Within RPBE on r2SCAN+rVV10 geometries, the short-circuited TiC(111)/Pca2_1-Hf₀.₅Zr₀.₅O₂(001)/TiC(111) heterostructure with each electrode terminated by its C plane (8 cation planes thick, ordered alloy, rock-salt TiC strained to fit the film, single domain, polarization counted from cubic fluorite) (remark: the same calculation in r2SCAN+rVV10 missed its lab check; an electrode reconstructed; an interface reacted; includes any change in the interface's bonding) is found to have an n-type SBH difference between polarization states (away from minus toward the electrode) of -0.22 eV.
Within r2SCAN+rVV10, polar orthorhombic (Pca21) ZrO2 with Y on 6.25% of the cation sites and compensating vacancies on 1.56% of the O sites (stress-free, one quasi-random Zr30Y2O63 cell) is found to have an effective coordination number of Y of 6.4, an average first-shell bond length of Y of 2.260 angstrom, an effective coordination number of Zr of 6.6, an average first-shell bond length of Zr of 2.144 angstrom, an effective coordination number of O of 3.4 and an average first-shell bond length of O of 2.148 angstrom.
Within HSE06 on r2SCAN geometries, an O atom (of a hydroxyl; neighbours In at 2.14 Å (which has 6 O), In at 2.45 Å (6 O); H at 0.970 Å; 0.97 Å from the defect) at interstitial H (charge -1; as a hydroxyl; nearest metals Zn at 2.5 Å, In at 2.7 Å, Ga at 2.9 Å, In at 3.0 Å and In at 3.0 Å) in InGaZnO₄ (amorphous, quench rate = 270 K/ps) (remark: such values missed their lab check; a learned potential made the glass; it may ionize in a larger cell; metals trap two of the electrons, and in HSE06 such forms are almost never as stable as charge +1) is found to have a NQCC C_Q for ¹⁷O of -6.20 MHz and a quadrupole asymmetry parameter η of 0.52.
The reaction O-H* + SiMe2(nOct)(NMe2) → O-SiMe2(nOct)* + HNMe2 (SiMe2(nOct)(NMe2) = (dimethylamino)dimethyl(octyl)silane) on amorphous Al₂O₃ surface with an OH density of 7.2 nm⁻² (2.22 nm² cell) was studied in ωB97M-V//r2SCAN+rVV10 (remark: r2SCAN+rVV10 missed its lab check on barriers; a lower path may exist; crowded by its periodic images; one patch of a glass that a learned potential made; the slab has a lower form), where its activation barrier from the adsorbed state equals 1.34 eV.
Within RPBE, atomic Cl adsorbed on clean Ru(10-10) (coverage 1.09 per nm²) is found to have a shortest Cl-Ru bond length between adsorbate and surface of 2.43 angstrom.
One N2 molecule in amorphous SiO2 of low density (at one cell's bottleneck, centred 2.66 Å from the nearest atom of the undisturbed glass, closest contact N to O 2.74 Å) was studied in rev-vdW-DF2 on r2SCAN+rVV10 geometries (remark: not checked against measurements; the glass is a bond-switching model; what the saddle joins is unconfirmed; the barrier is only a lower bound for its path; one of the path's saddles is unconfirmed, so the barrier may be too low), where its E_TS − E_gas for permeation (TS: highest point of the easiest path through the glass, gas: free-gas reference state) equals -0.05 eV and its E_TS − E_min for diffusion (TS: highest point of the easiest path through the glass, min: lowest-energy site) equals 0.20 eV.
the gas-phase reaction P(NCO)3 → P(NCO)2 + NCO was studied in r2SCAN-D4//PBE0-D3(BJ) (remark: not checked against measurements), where its DH_298 (bond dissociation enthalpy) equals 335.9 kJ mol⁻¹.
A C atom (bonded to H and 2 C, and to 2 Mo of the surface) of intact adsorbed PhSH on bare Mo(110) surface (coverage 0.89 per nm²) was studied in RPBE ΔSCF on r2SCAN+rVV10 geometries (remark: its lab check passed, but had no case like this; at best metastable, as a reacted form is lower), where its C 1s core-level binding energy (CLBE, Fermi-level reference, aligned to one measured peak) equals 284.63 eV.